DFT results

trigonal AcScRuO$_{6}$ (P312); r²SCAN; DOS at E$_{F}$ with SOC: 0.51 per eV per atom
tetragonal Y$_{2}$IrPdC (P4/mmm); r²SCAN; DOS at E$_{F}$ with SOC: 0.38 per eV per atom
monoclinic U$_{4}$TiO$_{4}$Se$_{4}$ (C2/m); r²SCAN; DOS at E$_{F}$ with SOC: 0.63 per eV per atom
orthorhombic Mg$_{3}$Au$_{2}$Zn (Cmmm); r²SCAN; DOS at E$_{F}$ with SOC: 0.27 per eV per atom
LaIrCuSi2 (I-4m2); r²SCAN; DOS at E$_{F}$ with SOC: 0.44 per eV per atom; atomization energy per atom with SOC: 5.47 eV per atom
tetragonal Mg$_{3}$HfZr$_{12}$ (P4/mmm); r²SCAN; DOS at E$_{F}$ with SOC: 1.05 per eV per atom; atomization energy per atom with SOC: 4.85 eV per atom
trigonal ScHf$_{2}$Ru$_{3}$ (P$\bar{3}$m1); r²SCAN; DOS at E$_{F}$ with SOC: 0.27 per eV per atom; atomization energy per atom with SOC: 6.55 eV per atom
cubic Y$_{4}$SbTe$_{3}$ (Pm$\bar{3}$m); r2SCAN+rVV10; DOS at E$_{F}$ with SOC: 0.48 per eV per atom
monoclinic TaW (Cm); r²SCAN; DOS at E$_{F}$ with SOC: 0.67 per eV per atom; atomization energy per atom with SOC: 7.65 eV per atom
tetragonal La$_{2}$RhIr$_{3}$Sn$_{4}$ (P$\bar{4}$m2); r²SCAN; DOS at E$_{F}$ with SOC: 0.57 per eV per atom
rhombohedral BaAu$_{9}$Bi$_{2}$ (R$\bar{3}$m); r²SCAN; DOS at E$_{F}$ with SOC: 0.38 per eV per atom
tetragonal HfSnBi (P4/nmm); r2SCAN+rVV10; DOS at E$_{F}$ with SOC: 0.30 per eV per atom
tetragonal La$_{2}$Pt$_{4}$AuGe$_{3}$ (P$\bar{4}$m2); r²SCAN; DOS at E$_{F}$ with SOC: 0.47 per eV per atom
CoIrAs6 (C2/m); r²SCAN; DOS at E$_{F}$ with SOC: 0.002 per eV per atom
hexagonal Ti$_{4}$AuSnN$_{2}$ (P$\bar{6}$m2); r²SCAN; DOS at E$_{F}$ with SOC: 0.54 per eV per atom
orthorhombic Ta$_{5}$V$_{5}$Si$_{6}$ (Amm2); r²SCAN; DOS at E$_{F}$ with SOC: 0.54 per eV per atom; atomization energy per atom with SOC: 6.19 eV per atom
RhIrPd2 (R3m); r²SCAN; DOS at E$_{F}$ with SOC: 1.23 per eV per atom
orthorhombic La$_{3}$IrSi$_{2}$ (Pnma); r²SCAN; DOS at E$_{F}$ with SOC: 0.32 per eV per atom; atomization energy per atom with SOC: 5.40 eV per atom
tetragonal Sr$_{8}$SbAs$_{5}$ (I$\bar{4}$); r2SCAN+rVV10; DOS at E$_{F}$ with SOC: 0.72 per eV per atom
orthorhombic AuGeTe (Pca2$_{1}$); r²SCAN; DOS at E$_{F}$ with SOC: 0.48 per eV per atom
BaIn3Bi4 (C2/m); r2SCAN+rVV10; DOS at E$_{F}$ with SOC: 0.44 per eV per atom
tetragonal MnPtCu$_{2}$ (P4/mmm); r²SCAN; DOS at E$_{F}$ with SOC: 0.21 per eV per atom; atomization energy per atom with SOC: 4.35 eV per atom
AgNiTe4 (P2/m); r2SCAN+rVV10; DOS at E$_{F}$ with SOC: 0.51 per eV per atom
Pt5InSn (P4/mmm); r²SCAN; DOS at E$_{F}$ with SOC: 0.42 per eV per atom
tetragonal Ca$_{2}$Ir$_{3}$PdAs$_{4}$ (P$\bar{4}$m2); r²SCAN; DOS at E$_{F}$ with SOC: 0.38 per eV per atom
monoclinic La$_{5}$Pt$_{2}$ (C2/c); r²SCAN; DOS at E$_{F}$ with SOC: 1.07 per eV per atom; atomization energy per atom with SOC: 5.00 eV per atom
tetragonal Ag$_{5}$InSn$_{2}$ (I4/mmm); r²SCAN; DOS at E$_{F}$ with SOC: 0.31 per eV per atom
triclinic Bi$_{4}$Mg(P$_{2}$O$_{7}$)$_{4}$ (P1); r²SCAN; DOS at E$_{F}$ with SOC: 0.21 per eV per atom
orthorhombic KPbPu$_{2}$Cl$_{8}$ (Pmmm); r2SCAN+rVV10; DOS at E$_{F}$ with SOC: 0.80 per eV per atom
tetragonal CeEuTe$_{4}$ (P4mm); r2SCAN+rVV10; DOS at E$_{F}$ with SOC: 0.91 per eV per atom
tetragonal Hf$_{2}$TaNb$_{5}$ (I4/mmm); r²SCAN; DOS at E$_{F}$ with SOC: 1.43 per eV per atom; atomization energy per atom with SOC: 6.36 eV per atom
monoclinic TiSnSe$_{3}$ (P2$_{1}$/m); r2SCAN+rVV10; DOS at E$_{F}$ with SOC: 0.23 per eV per atom